{"compound": "InGaZnO4 with an amorphous structure", "system": "O atom (neighbours Ga at 1.85 Å (which has 3 O), Zn at 1.93 Å (4 O), In at 2.09 Å (6 O); 3.51 Å from the defect) at an O vacancy (charge +1; the missing O was bonded to 1 In, 1 Ga and 1 Zn; nearest metals Zn at 1.9 Å, Ga at 2.0 Å, In at 2.6 Å, Ga at 2.6 Å and In at 2.9 Å)", "method": "HSE06 on r2SCAN geometries", "remark": "not checked against measurements; a learned potential made the glass; it may ionize in a larger cell; this form is never the stable one in HSE06", "¹⁷O isotropic hfcc [MHz]": -23.6, "principal value of A(¹⁷O) with the smallest magnitude [MHz]": -12.0, "principal ¹⁷O HFCC (middle in magnitude) [MHz]": -12.5, "largest-magnitude principal value of the ¹⁷O hyperfine tensor [MHz]": -46.4}